Calculated properties

1. Ca2CdSbBr3 in P4/mmm: PBEsol (remark: doubtful: the cell and its end members may not have kept one structure) ΔH_mix relative to Ca3SbBr3 (Pm-3m) and Cd3SbBr3 (Pm-3m) -7.904 meV per atom